DFT results

AlSb (space group F-43m), pure shear stress on the (111) plane in the [1-10] direction by r2SCAN → volume change (at 1.4% shear strain) 0.0 %, volume change (at 3.5% shear strain) 0.0 %, volume change (at 7% shear strain) -0.1 %, volume change (at 10.5% shear strain) -0.3 %, volume change (at 14% shear strain) -0.5 %, volume change (at 17.5% shear strain) -0.9 %
ZrN (space group Fm-3m), one-dimensional strain normal to (110), laterally clamped by r2SCAN (remark: past the first instability in r2SCAN) → volume change (at 36% tensile strain) 36.0 %